DFT results

Crystal; Symmetry; System; Method; Mean density of states in a window of roughly ±0.2 eV centred on EF [states/eV per atom]
triclinic Ba₂Sr₂Ca₃; P-1; (100) surface, 7.7 Å film; r2SCAN meta-GGA; 1.596